[r2SCAN+rVV10] α-cristobalite SiO2(101) with a single-silanol density of 4.9 nm⁻², band of the C-H stretch of CH bonded to two C and Hf (4 modes per cell) at the reacting site after the step O-H* + Hf(MeCp)2Me(OMe) → O-Hf(MeCp)Me(OMe)* + MeCpH, supercell cross-section 1.6 nm² (remark: such values missed their lab check in r2SCAN+rVV10; the product may have lower forms): harmonic wavenumber (intensity-weighted mean) = 3206 cm-1, anharmonic wavenumber (Morse estimate) = 3081 cm-1, harmonic wavenumber with D in place of H = 2375 cm-1